Simulation summary

Formula, Symmetry, Theory, Vzz at the Au nucleus [×10²¹ V/m²], EFG asymmetry parameter η at the Au site
monoclinic C10H10AuN2O2S8, "P2_1/c, No. 14", r2SCAN+rVV10, 14.6, 0.61
monoclinic C16H10AuN6NaS6, "P2_1/c, No. 14", r2SCAN+rVV10, 20.6, 0.64